Computed values

Hg<sub>3</sub>S<sub>2</sub>Se (Cm) was studied in MACE-MPA-0 (machine-learned potential), where its bulk modulus equals 45 GPa. alpha-titanium (P6<sub>3</sub>/mmc) was studied in GGA-PBE (remark: doubtful: it includes the strain energy of another functional's geometry), where its energy relative to the P6/mmm structure equals 4.85 meV/atom. trigonal tellurium (P3<sub>1</sub>21) (under biaxial strain of +2% in the (0001) plane, other dimensions fixed) was studied in PBE+D3(BJ), where its lowest optical phonon at the zone centre (negative if imaginary) equals 81.29 cm⁻¹. Bi2Cd (I4/mmm) was studied in PBE+D3(BJ), where its formation energy equals 0.1 eV per atom. CsCl-type osmium monosilicide was studied in r²SCAN, where its calculated band gap equals 0.0 eV. Experimentally, OsSi (cubic, P213) has a band gap of 0.34 eV. Within GGA-PBEsol, a two-dimensional crystal of CrSiTe<sub>3</sub> (chromium silicon tritelluride) is found to have a calculated band gap of 0.4 eV. CoF2 (P42/mnm) (-4.5% biaxial strain in the (001) plane, other dimensions held) was studied in GGA-PBE, where its magnetic moment equals 0.0 μB per atom. Within MACE-MPA-0 (machine-learned potential), ordered Rb<sub>0.5</sub>K<sub>0.5</sub>Cl (P4/mmm) is found to have a volume of 35 Å³ per atom. Within GGA-PBEsol, PbSi<sub>5</sub>Ge<sub>6</sub> (P3m1) is found to have a density of 4.750 g/cm³, a mean distance to the nearest neighbour of 2.426 Å, a lattice constant a of 3.992 Å, a lattice constant c of 19.84 Å and a mean distance from the Pb site to its 4 nearest neighbours of 2.643 Å. Within GGA-PBEsol, MnFeNi<sub>6</sub> (P4/mmm) (under biaxial strain of -3% in the (001) plane, other dimensions fixed) is found to have a magnetic moment of 1.2 μB per atom. Within GGA-PBE, TiO2 (Fm-3m) (on the lattice of ZrO2) is found to have a lowest optical phonon at the zone centre (negative if imaginary) of -263.3 cm⁻¹. ordered Cs<sub>0.75</sub>Rb<sub>1.25</sub>O (Cm) (Cm configuration, 42% heteroatomic pairs) was studied in RPBE, where its formation energy equals -1.0 eV per atom. ordered Sc<sub>0.75</sub>Al<sub>0.25</sub>N (I4/mmm) (+0.5% (001) biaxial strain) was studied in PET-MAD-S 1.6 (machine-learned potential), where its volume equals 11 Å³ per atom. rutile-type nickel difluoride was studied in PBEsol+U, where its calculated band gap equals 5.1 eV. In the lab, it shows a band gap of 9.0 eV. CoB (cobalt monoboride) (Pnma) (+1.2% axial strain in the [010] direction) was studied in PET-OMat-S (machine-learned potential), where its energy relative to the unstrained cell equals 1.291 meV/atom and its uniaxial stress, positive in tension equals 4.460 GPa. Within GGA-PBE, Ta<sub>2</sub>NbSi<sub>6</sub> (C222) (-1% (001) biaxial strain) is found to have a density of states within about 0.2 eV of the Fermi level of 0.359 states/eV per atom, an energy relative to the unstrained cell of 3.933 meV/atom and a mean in-plane stress, positive in tension of -4.281 GPa.